Simulation summary

formula & system & method & remark & shortest Ru-Ru bond distance [Å] & d_max(Ru–Ru) [Å] & length of the Ru-Cl bond to the adsorbed species [Å] \\
\hline
0.25 ML O(hcp)/Ru(0001)-(2×2) & surface Ru atom (bonded to 9 Ru, and to Cl of the adsorbate; 1.2 Å below the adsorbate-free surface's top heavy atom) beside reacted HCl (split into Cl (on Ru) and H (on Ru)), adsorbed at a surface density of 0.99 × 10¹⁴ per cm² & r2SCAN+rVV10 & other products may be lower & 2.56 & 2.73 & 2.45 \\